{"compound": "a-HfO₂-coated a-InGa₃Zn₂O₈", "system": "C on O's site with added H (charge +3; 0.7 Å into the amorphous InGa3Zn2O8 from the interface; nearest its centre are C at 0.5 Å, H at 0.5 Å and O at 1.6 Å) in a stack", "method": "PBEsol on HSE06 geometries", "remark": "atoms' shifts narrowly missed their lab check; one small model of the interface; includes a wider rearrangement of the stack; atoms move off their sites; a lower structure may be missing", "initial-state shift in the 1s binding energy of one oxygen atom caused by the defect centered 3.0 Å away [eV]": 0.58, "initial-state O 1s core-electron binding energy shift (ΔCEBE) induced by the defect on one atom lying 3.1 Å from its centre, the lower in value of 2 classes at that radius [eV]": 0.25, "defect-induced O 1s core-level binding energy shift (initial-state approximation, single atom at 3.1 Å from the defect centre, higher-valued of 2 groups there) [eV]": 0.52, "initial-state shift in the 2p binding energy of one gallium atom caused by the defect centered 3.1 Å away [eV]": 0.71, "defect-induced O 1s core-level binding energy shift (initial-state approximation, mean of 2 atoms at 3.5 Å from the defect centre) [eV]": 0.53, "initial-state shift in the 2p binding energy of one zinc atom caused by the defect centered 3.5 Å away [eV]": 0.41}